Calculated properties

[GGA-PBEsol] La2PtSb2 (No. 194): formation energy = -1.20 eV per atom
[r²SCAN] YInCu2Te4 (No. 10) (remark: doubtful: the gap is so narrow that the bands may be crossed or inverted): calculated Eg (direct) = 0.160 eV
[MVS] Mn4GaAl3 (No. 47), FM: electronic density of states near the Fermi level (within about 0.4 eV) = 0.626 states/eV per atom, near-EF spin polarization = -32.84 %, maximum spin magnetic moment on a single atom = 3.247 Bohr magnetons
[GGA-PBEsol] Rb2MoOCl5 (No. 107), keeping the K2MoOCl5 lattice: calculated band gap Eg = 0.47 eV
[PET-OMat-S (machine-learned potential)] In4Al2N3Sb3 (P3m1) (remark: without LO-TO splitting): highest phonon wavenumber at q = 0 (without LO–TO splitting) = 618 1/cm
[r²SCAN] Ti2TaCu6 (P6/mmm): formation energy = -0.06 eV per atom
[PBEsol+SOC] UPd2Ge2 (No. 139): electronic density of states near the Fermi level (within about 0.4 eV) = 1.464 states/eV per atom, maximum spin magnetic moment on a single atom = 1.757 Bohr magnetons, largest magnitude of the atomic orbital moment μL = 2.689 Bohr magnetons [measured: ordered moment = 2 μB (ThCr2Si2 type, for U)]
[TASK] Ga7AlTeSe7 (P3m1): calculated Eg (direct) = 1.654 eV